Simulation summary

* V3Mn2Rh in P4/mmm: r2SCAN meta-GGA interband ε2 (0.5 eV) 90, interband ε2 (0.75 eV) 47, interband ε2 (1 eV) 30, interband ε2 (1.25 eV) 28, interband ε2 (1.5 eV) 28, interband ε2 (2 eV) 22
* BaMo2F8 in Immm: r²SCAN+U shifted to the HSE06 gap refractive index at 589 nm (along a) 1.66, refractive index at 589 nm (along b) 1.62, refractive index at 589 nm (along c) 1.69
* NpPt6B2 in P6/mmm: r2SCAN meta-GGA volume 16.6 Å³ per atom
* Ru3AuAl4 in Pmmm: r2SCAN meta-GGA states at the Fermi level per eV per atom of its element (Ru 4d) 0.29, states at the Fermi level per eV per atom of its element (Au 5d) 0.028, states at the Fermi level per eV per atom of its element (Al 3p) 0.10
* K2LiLuAs2 in Ibam: r²SCAN+rVV10 distance to the next valence band 0.63 eV
* ScCoIrIn in F-43m: r2SCAN meta-GGA volume 16.1 Å³ per atom
* SrAuScTe3 in P21/m: r²SCAN+rVV10 bulk over shear modulus 2.35, longitudinal sound speed 3.12 km/s, transverse sound speed 1.63 km/s, mean sound speed 1.82 km/s, Debye temperature 177 K, minimum lattice thermal conductivity 0.38 W/(m K)
* CsLaIn2Cl6 in R3: r²SCAN+rVV10 hole mass (in the ab plane) 3.7 m_e, hole mass (along c) 42 m_e